First-principles data

When the Ba-Pd-Au compound BaPd$_{3}$Au$_{2}$ (P6/mmm) is calculated with PBEsol, the bulk modulus K is 116 GPa.
We ran PBEsol on Ag3ZnIn2 (P4/mmm) and found that its bulk modulus K is 84 GPa.